- zinc-blende ZnSe [#216], indium–vacancy defect pair (In_Zn–V_Se), charge -1, atom: Se with 3 Zn at 2.44 to 2.45 Å and 1 In at 2.79 Å, 2.5 Å from the defect: r2SCAN ΔSCF (remark: such values missed their lab check, which had only other elements) Se 3d BE shift vs. pristine crystal -0.56 eV, initial-state component of the selenium 3d XPS chemical shift, referenced to the defect-free host -0.44 eV, final-state contribution to the Se 3d core-level shift relative to the perfect crystal -0.12 eV